| formula | space group | case | method | remark | surface energy [J/m²] | experimental value |
|---|---|---|---|---|---|---|
| NiRhP | P-62m, hexagonal | (10-10)-oriented surface, slab thickness = 5.1 Å | DFT (PBEsol) | - | 1.8 | - |
| BaCu4As2 | R-3m | (10-10) surface, 4.8 Å film | HSE06 hybrid DFT | doubtful: it includes the strain energy of another functional's geometry | 1.0 | - |
| PtSnGe | F-43m, cubic | (110)-oriented surface, slab thickness = 11.0 Å | r2SCAN+SOC | - | 0.7 | - |
| UNCl | P4/nmm | (100) surface, 3.8 Å film | MACE-MPA-0 (machine-learned potential) | - | 0.4 | - |
| Al3As2Sb | Pmn2_1, orthorhombic | (010)-oriented surface, slab thickness = 12.4 Å | HSE06 hybrid DFT | - | 0.6 | - |
| Si2C | P2/m, monoclinic | (110)-oriented surface, slab thickness = 7.7 Å | SCAN+rVV10 | doubtful: it includes the strain energy of another functional's geometry | 1.8 | - |
| RuIr5 | P4/mmm | (110) surface, 5.7 Å film | PET-OMat-S (machine-learned potential) | - | 3.0 | - |
| Cu2Ni3Co | Pmn2_1, orthorhombic | (100)-oriented surface, slab thickness = 4.9 Å | PET-OMat-S (machine-learned potential) | - | 2.2 | - |
| GaBNP | P3m1, trigonal | (11-20)-oriented surface, slab thickness = 6.4 Å | MS0 | doubtful: it includes the strain energy of another functional's geometry | 1.1 | - |
| Zn4CdS2Te3 | Cm, monoclinic | (010)-oriented surface, slab thickness = 6.2 Å | HSE06 hybrid DFT | - | 0.3 | - |
| FeMn2 | C2/m, monoclinic | (100)-oriented surface, slab thickness = 17.3 Å | r2SCAN meta-GGA | doubtful: it includes the strain energy of another functional's geometry | 3.6 | - |
| Al3Zn4 | P6_3/m, hexagonal | (0001)-oriented surface, slab thickness = 11.5 Å | HSEsol | doubtful: it includes the strain energy of another functional's geometry | 0.7 | - |
| MgVN2 | R-3m | (10-10) surface, 5.0 Å film | r2SCAN+D3(BJ)-ATM | doubtful: it includes the strain energy of another functional's geometry | 2.5 | - |
| InLa3Mg2 | P4/mmm, tetragonal | (110)-oriented surface, slab thickness = 5.5 Å | MS1 | doubtful: it includes the strain energy of another functional's geometry | 0.8 | - |
| hcp Ba | - | (10-10)-oriented surface, slab thickness = 7.5 Å | optB88-vdW | doubtful: it includes the strain energy of another functional's geometry | 0.4 | - |
| ZrO2 | C2/m, monoclinic | (010)-oriented surface, slab thickness = 10.4 Å | HISS+SOC | doubtful: it includes the strain energy of another functional's geometry | 1.6 | ZrO2 (monoclinic, P21/c): mean surface energy = 2.9 J/m² (surface enthalpy, hydrated surface, averaged over facets, calorimetry on nanoparticles) |